{"compound": "Sr3CaPd4Ag4", "space_group": "Pmm2", "method": "r²SCAN", "mean Sr–neighbor distance (16 nearest neighbors) [Å]": 3.362}